We ran BLYP+D3(BJ) on BaP₂O₄H₄ in No. 68 (+0.5% axial strain in the [001] direction) (remark: doubtful: it relaxed to a cell whose proportions differ from the given one's by over 8%) and found that its calculated band gap is 4.51 eV.
We ran DFT-r2SCAN on ordered PbSe₀.₄Te₀.₆ in No. 71 and found that its calculated band gap is 0.83 eV.
When Ag4Mg5Ga in P4/mmm is calculated with DFT-PBEsol, the calculated band gap is 0.00 eV.
We ran HISS on intermetallic CoIn₂ in No. 70 (+1.5% strain along [001], no Poisson relaxation) and found that its calculated band gap is 0.00 eV.